Sr3Al3Ge2SbO14 (No. 150), Ag_Sr center, site fraction 1/6; HLE17; computed largest Eg near the Fermi energy: 3.868 eV; computed energy gap between occupied and unoccupied states: 0.312 eV
Ir3PtAl4 (No. 123); GGA-PBEsol; density of states within about 0.4 eV of the Fermi energy: 0.201 states/eV per atom
Li2PdBr6 (No. 162), V_Br[0] center, 27 atoms per supercell, pure elements as reference; HSE06+D3(BJ) (remark: doubtful: it includes the strain energy of another functional's geometry); defect formation energy: 1.20 eV
CdPbTa2O7 (No. 74); TPSS (remark: doubtful: it includes the strain energy of another functional's geometry); formation energy from the elements: -2.29 eV per atom
RaAg2SnS4 (I222), (010) surface, 10.8 Å film; HSE; computed lowest direct bandgap: 2.321 eV
Cu7Zn (Fm-3m), neutral Zn-on-Cu antisite (next to 10 Cu and 2 Zn), 32-atom cell, Cu-rich; r2SCAN+D3(BJ); defect formation energy: 0.15 eV
Mg2Pd3AuZn10 (No. 8); r²SCAN; formation energy from the elements: -0.30 eV per atom
InAlPAs (No. 115), As_P[0] center, 32-site supercell; HSE; computed largest Eg near the Fermi energy: 1.936 eV; computed energy gap between occupied and unoccupied states: 1.936 eV
Mg2Nb2O7(010) surface (No. 12), 8.7 Å thin film; r2SCAN+rVV10; computed electronic band gap: 4.22 eV
HfTiMo2N4 (No. 12); HSE; density of states within about 0.2 eV of the Fermi energy: 0.306 states/eV per atom
Ta2PdC (No. 166), V_Ta[0] center, 28 atoms per supercell, pure elements as reference; r²SCAN; defect formation energy: 2.99 eV
Sc3In3Ga2N8 (No. 10), V_Sc[0] center (site 2 of 2), 32-site supercell; N12; net magnetic moment of the simulation cell (spin only): 2.976 Bohr magnetons; highest spin moment of any atom: 0.231 Bohr magnetons
HfZrSn(100) surface (No. 62), 11.7 Å thin film; HISS+SOC; vacuum work function: 3.67 eV
Ti6Al2C, (111) film, about 14 Å thick (on the ordered crystal's own axes); r²SCAN; net magnetic moment μ: 0.46 μ_B/atom
CaSb (P63/mmc), (10-10) surface, 4.1 Å film; DFT-LDA (remark: doubtful); vacuum work function: 3.08 eV
V4AuAsN2 (P-6m2); r²SCAN; formation energy from the elements: -0.78 eV per atom
PtNi3Al4 (No. 139), V_Ni[0] center (next to 8 Al, 5 Ni and 1 Pt), 32 atoms per supercell, pure elements as reference; HSE (remark: doubtful: it includes the strain energy of another functional's geometry); defect formation energy: 1.18 eV
Ca2BN2F (Pnma), (001) surface, 14.9 Å film; HSE; computed electronic band gap: 3.50 eV
ZrNi12 (No. 139), V_Ni[0] center (12-fold site), 26-atom simulation cell, Zr-rich chemical potentials; r²SCAN; defect formation energy: 1.24 eV
Li2SiO3 (lithium metasilicate) (No. 36), (110) surface, 14.0 Å thin film; PBEsol+D3(BJ); E_vac − E_VBM: 5.71 eV
Pt4S2Se3Te3 (No. 1); HSE06+D3(BJ); density of states within about 0.4 eV of the Fermi energy: 0.201 states/eV per atom
rock-salt PbTe (Fm-3m), V substituting for Pb, 1 in 16; DD-RSH-CAM; computed largest Eg near the Fermi energy: 1.187 eV; computed energy gap between occupied and unoccupied states: 1.187 eV; net magnetic moment of the simulation cell (spin only): 3 Bohr magnetons; highest spin moment of any atom: 2.722 Bohr magnetons [observed: undoped PbTe (Fm-3m): band gap = 0.29 eV (bulk)]
TaSn2 (No. 151), Al_Sn center, site fraction 1/18; r²SCAN; density of states within about 0.4 eV of the Fermi energy: 0.398 states/eV per atom
CsVCl6 (No. 216); r2SCAN+SOC (remark: doubtful: it includes the strain energy of another functional's geometry); formation energy from the elements: -1.50 eV per atom
UO3 (P212121), (100) surface, 5.2 Å film; r²SCAN; electron affinity χ: 5.70 eV
SrCa2Au (No. 99); DFT-LDA; density of states within about 0.2 eV of the Fermi energy: 0.866 states/eV per atom; average Fermi velocity: 3.633 10⁵ m/s
Al7P2As5 (I-4m2), neutral P interstitial, 70-atom cell; r²SCAN; net magnetic moment of the simulation cell (spin only): 1 Bohr magnetons; highest spin moment of any atom: 0.297 Bohr magnetons
V2WMoS8 (P-6m2), neutral W interstitial, 36-atom cell, from the pure elements; r2SCAN+D3(BJ); defect formation energy: 1.45 eV
Ta5NbW6 (Immm), (001) surface, 13.6 Å film; HSE (remark: doubtful: the k-mesh, or the interpolation on it, may be too coarse); vacuum work function: 4.91 eV
Mg5ZnN4 (Pmmn), P substituting for N (6-fold site), 1 in 16; PBEsol+D3(BJ); computed largest Eg near the Fermi energy: 0.797 eV; computed energy gap between occupied and unoccupied states: 0.797 eV
NaGaGeO4 (I-4), neutral Ge vacancy, 35-atom cell; GGA-PBEsol; net magnetic moment of the simulation cell (spin only): 4 Bohr magnetons; highest spin moment of any atom: 0.850 Bohr magnetons
CaLaPt4 (No. 216); r2SCAN+SOC; density of states within about 0.4 eV of the Fermi energy: 0.570 states/eV per atom